DFT results

crystal, system, method, remark, log10 of the ratio of the uptake rate on Cu(111) to that on SiO2 at 150 °C
"pair of bare Cu(111) and, as its reference, amorphous SiO2 with 4.1 OH/nm²", "initial uptake of tetrakis(tert-butoxo)hafnium after the inhibitor (dimethylamino)trimethylsilane (100 Pa; a layer with a one-molecule gap in each cell wherever it stays), P_prec = 10 Pa", transition-state theory on optB88-vdW//r²SCAN+rVV10 (no better than guessing on published processes), "r2SCAN+rVV10 missed its lab check on sticking probabilities; first steps on ideal surfaces, not a film's selectivity; one patch of a glass that a learned potential made; the slab has a lower form; this approach missed its lab check on selectivity; uptake on SiO2 may be too high", 1.5